crystal; system; method; remark; stable charge state across the Si0.75Ge0.25 band gap [e]
Si dangling bond (backed by three Si) with added S near the interface of SiO2 on Si0.75Ge0.25(001) strained to Si; within Si0.75Ge0.25, 0.8 Å from interface no. 2; TASK; "one site in one model; shallow levels aren't counted; a lower structure may be missing; the passivant also bonds to other atoms; the defect moves or rebonds away from this site; a nearby site is lower"; 0.00